Computed values

[optB88-vdW//r²SCAN+rVV10] pristine Ru(0001), reaction [C7H5O]* + Hf(NMe2)4 → NMe2* + [C7H5O]Hf(NMe2)3* (Hf(NMe2)4 = tetrakis(dimethylamido)hafnium) at a full inhibitor layer of benzaldehyde (bound by benzaldehyde → C7H5O* + ½ H2; 2.5 per nm²), less one molecule per cell,, 1.57 nm² of surface per supercell (remark: not checked against measurements): ΔE_rxn (separated reactants → adsorbed products) = -1.83 eV
[ωB97M-V//r²SCAN+rVV10] otherwise uncovered (10-10) surface of GaN, reaction Ga(CH3)2* + H* → GaCH3* + CH4(g) (elimination from an adsorbed fragment; the group's CH3 leaves with the other site's H) at two bonded surface atoms (Ga-H and N-Ga(CH3)2), slab model with a 1.32 nm² lateral cell (remark: not checked against measurements): energy of reaction to the separated products = 1.00 eV, reaction energy with products still adsorbed = 0.69 eV, ΔE_des of the gaseous product = 0.31 eV
[rev-vdW-DF2//r²SCAN+rVV10] clean wurtzite ZnO(10-10) surface, reaction Hf(NEtMe)4 → Hf(NEtMe)3* + NEtMe* (dissociative adsorption), slab model with a 1.34 nm² lateral cell (remark: not checked against measurements; charge probably enters the slab's conduction band, so it's sensitive to the k-mesh and method; other bonds change too): energy of the product relative to the separated reactants = -2.80 eV
[r²SCAN+rVV10] amorphous Si3N4 with 4.3 NH2 and 4.3 NH per nm², etch step (*N)2SiF2 + HF(g) + H2O(g) → (*N)SiF3 + *NH + H2O(g) (HF breaking the Si-N back bond, with H2O as the proton's relay; once the site has reacted with 1 HF), at the Si that starts bonded to F at 1.59, F at 1.61, N at 1.73 and N at 1.75 Å, whose 1.73 Å bond breaks, 1.16 nm² cell (remark: not checked against measurements; its edge-sharing tetrahedra may be unusually reactive; one patch of a glass that a learned potential made; one site of one small amorphous model; the surface is metastable, as it has a lower form): reaction energy from separated reactants to separated products = -0.26 eV, energy of the adsorbed products relative to the separated reactants = -0.83 eV
[HSE06-D3(BJ)//r²SCAN+rVV10 with a ωB97M-V cluster correction] Si(001) surface with a 2×1 surface unit cell and H termination, reaction Cl(g) + H* → HCl(g) (abstraction by a radical) at a surface Si atom, slab model with a 2.36 nm² lateral cell (remark: not checked against measurements; the path is probably at a poor site): reaction energy from separated reactants to separated products = -0.99 eV, reaction energy ΔE, separated reactants → adsorbed products (before desorption) = -1.16 eV, ΔE_des of the gaseous product = 0.17 eV
[r²SCAN+rVV10//rev-vdW-DF2] the reaction (Cp)* → CHCHCHCHCH* on Rh(111) precovered with 9.9 O per nm², 1.01 nm² cell (remark: not checked against measurements; the layer rearranges into a higher form than its reference, and a lower one may exist; the search may have missed a lower arrangement of the layer; the slab's lower magnetic state isn't used): energy of reaction with all species adsorbed separately = 1.48 eV
[r²SCAN+rVV10//rev-vdW-DF2] decomposition of surface-bound AlHCl2 to surface-bound AlHCl and chlorine adatom on Cu(111) (remark: this method puts whole depositions too far uphill): energy of reaction with all species adsorbed separately = 0.19 eV
[rev-vdW-DF2//r²SCAN+rVV10] methylated a-SiO2 slab modeling SiOCH, bearing 2.8 Si-CH3 groups and 1.4 OH groups per nm², reaction [C2H3O2]* + Ru(dmpd)2 → dmpd* + [C2H3O2]Ru(dmpd) (Ru(dmpd)2 = bis(2,4-dimethylpentadienyl)ruthenium) at a full inhibitor layer of acetic acid (bound by AcOH + OH* → C2H3O2* + H2O; 0.7 per nm²), 1.45 nm² of surface per supercell (remark: not checked against measurements; one patch of a glass that a learned potential made; the slab may have a lower form): reaction energy from the separated reactants to the separated products = 1.56 eV
[RPBE//rev-vdW-DF2] scission of surface-bound CH2NC into surface-bound CH2 and CN on Mo(110) (remark: not checked against measurements): energy of reaction with all species adsorbed separately = -1.15 eV
[rev-vdW-DF2] scission of surface-bound CH2OH into surface-bound CH2 and OH on the Al/Sc termination of Al3Sc(111) (remark: not checked against measurements): energy of reaction with all species adsorbed separately = -1.96 eV
[RPBE//rev-vdW-DF2] the reaction C2H5* → CH3* + CH2* on Si-terminated tetragonal WSi2(112) (remark: not checked against measurements; the surface itself rearranges): energy of reaction with all species adsorbed separately = 0.05 eV
[RPBE//rev-vdW-DF2] reaction HI* → H* + I* on Al/Ni-terminated NiAl(110) precovered with 4.3 I per nm², slab area 0.94 × 10⁻¹⁴ cm² per cell (remark: not checked against measurements): energy of reaction with all species adsorbed separately = -0.66 eV